Formula & Space group & Case & Method & Remark & Result & experiment \\
\hline
ZnInAsTe (11$\bar{2}$0) & R3m & 10.7 Å thick film & PBEsol & - & calculated energy band gap 0.80 eV & - \\
CaYAgS$_3$ & P2$_1$/m & - & PBEsol & - & mean atomic volume 21.4 Å3/atom & - \\
C14 Nb$_2$Ni$_3$Si (10$\bar{1}$0) & - & 12.5 Å thick film & vdW-DF3-opt2 & - & calculated energy band gap 0.00 eV & - \\
Cd2Zn3S3Se2 & Imm2 & (100) surface, 7.9 Å film & HSEsol+SOC & - & conduction band minimum below the vacuum level 3.76 eV & - \\
V$_4$SO$_7$ & Cm & dopants on mutually distant sites & PBEsol & - & shortest S···S pair distance d$_{min}$ 4.101 Å & - \\
NaAlSe$_2$ & I$\bar{4}$2d & - & rev-vdW-DF2 & doubtful: it includes the strain energy of another functional's geometry & E$_f$ -1.05 eV per atom & - \\
BSe & R$\bar{3}$m & ultrathin sheet, 1 layer thick & HSE06+BSE & - & binding energy of the first direct exciton 0.801 eV; lowest dipole-allowed exciton energy 3.457 eV & - \\
Nb5Si3 & P63/mcm & - & PBEsol & - & lattice constant a 7.508 Å; unit cell dimension c 5.224 Å & a = 7.521, c = 5.238 Å (hexagonal, stabilized by carbon, nitrogen and boron) \\
FeCu4Se4 & I-42m & - & HSE06 & - & largest local magnetic moment (spin contribution) 3.564 μB & - \\
Mg$_2$Zn$_4$S$_3$Se$_3$ & Pm & - & PBEsol & - & calculated largest E$_g$ near the Fermi energy 1.813 eV; calculated HOMO-LUMO gap 1.813 eV & - \\
GaAl$_2$C (10$\bar{1}$0) & P6$_3$/mmc & 13.2 Å thick film & r2SCAN & - & average nearest-neighbour interatomic distance 2.170 Å; film thickness t from the outermost nuclear positions 11.67 Å; shortest interatomic contact 1.977 Å & - \\
ZrWN & P4/nmm & P$_{N}$ defect, 1 out of 8 & r2SCAN & - & electronic DOS in a window of about ±0.4 eV centered on the Fermi energy 0.781 states/eV per atom & - \\
Ca$_3$SiO$_5$ & P6$_3$mc & F$_{O}$ defect (site 3 of 3), 1 out of 20 & PBEsol & - & total spin moment per cell 1 μB; largest local magnetic moment (spin contribution) 0.059 μB & - \\
Y6SiS5 & C2/m & - & rev-vdW-DF2 & doubtful: it includes the strain energy of another functional's geometry & E$_f$ -2.06 eV per atom & - \\
Mg2SeTe & P3m1 & (11-20) surface, 13.2 Å film & HSE06 & - & conduction band minimum below the vacuum level 3.16 eV & - \\
D019 WCo3 & P63/mmc & Ga substituting for Co, 8.33% Ga & SCAN+rVV10 & - & electronic DOS in a window of about ±0.4 eV centered on the Fermi energy 0.651 states/eV per atom; spin polarization around the Fermi energy 11.93 %; total spin moment per cell 5.119 μB; largest local magnetic moment (spin contribution) 0.974 μB & - \\
Mg3Hg2Se5 & I-4m2 & P substituting for Se (next to 4 Hg), 1 in 25 & r2SCAN & doubtful & substitution energy 1.50 eV & - \\
Sr2ZrMnO6 & Fm-3m & K substituting for Sr, 1 in 8 & PBEsol & not the ground state & total spin moment per cell 11 μB; largest local magnetic moment (spin contribution) 2.282 μB & - \\
FeCo$_3$Ga$_2$ (110) & P4/mmm & 8.0 Å thick film & PBEsol & - & average nearest-neighbour interatomic distance 2.391 Å; film thickness t from the outermost nuclear positions 6.449 Å; shortest interatomic contact 2.337 Å & - \\
Ca$_3$Ni$_4$Si$_4$ & I$\bar{4}$3m & Si$_{Ni}^{×}$ defect, cell size N$_{atoms}$ = 33 & r2SCAN & - & mean outward relaxation of the nearest neighbours around the defect 0.112 Å; largest displacement of a host atom 0.172 Å & - \\
HfU3N4 & Pm-3m & - & PBEsol & - & magnetic moment per atom 0.33 Bohr magnetons per atom & - \\
Mg$_3$Y$_2$Au$_4$ (0001) & P$\bar{3}$m1 & 9.5 Å thick film & PBEsol & - & workfunction 3.61 eV & - \\
FeRh$_2$Pt & P4/mmm & Vac$_{Pt}^{×}$ defect, cell size N$_{atoms}$ = 32 & r2SCAN+rVV10 & - & electronic DOS in a window of about ±0.4 eV centered on the Fermi energy 0.793 states/eV per atom; spin polarization around the Fermi energy 0.97 %; total spin moment per cell 34.76 μB; largest local magnetic moment (spin contribution) 3.436 μB & - \\
SrPtNiGa$_2$ & P4/nmm & - & N12 & - & electronic DOS in a window of about ±0.4 eV centered on the Fermi energy 0.513 states/eV per atom & - \\
Ni$_4$Hg$_3$Ge & Fmmm & - & r2SCAN & - & reflectivity at 589 nm 47.13 %; real refractive index (589 nm) 2.488; Im(ñ) at 589 nm 2.580; real refractive index (193 nm) 1.109; Im(ñ) at 193 nm 2.231 & - \\
MgCdZn$_2$O$_4$ (100) & I$\bar{4}$m2 & 11.1 Å thick film & PBEsol & - & surface formation energy 0.64 J/m^2 & - \\
ZrPtNi$_4$ & F$\bar{4}$3m & - & SevenNet-l3i5 (machine-learned potential) & - & speed of sound (longitudinal, polycrystalline) 5.258 km s⁻¹; isotropic aggregate V$_S$ 2.576 km s⁻¹; Debye characteristic temperature from elastic data 365.9 K & - \\
PdPtGe & I-4m2 & - & r2SCAN-L & - & calculated energy band gap 0.00 eV & - \\
TaMoSe$_4$ & Pm & ultrathin sheet, 1 layer thick & rVV10 & - & cleavage energy 0.50 J/m^2 & - \\
Co4Fe3Ni & P-6m2 & - & PBEsol & doubtful: the cell and its end members may not have kept one structure & E$_{mix}$ (ref. CoNi and CoFe, both P$\bar{6}$m2) -1.971 meV per atom & - \\
Zr$_3$Nb$_2$N$_5$ & C2/m & - & r2SCAN & - & E$_f$ -1.63 eV per atom & - \\
NiCu$_2$Si & I$\bar{4}$m2 & - & r2SCAN & - & lattice constant a 3.612 Å; unit cell dimension c 6.825 Å; crystal density 7.975 g/cc; average nearest-neighbour interatomic distance 2.485 Å; shortest interatomic contact 2.485 Å & - \\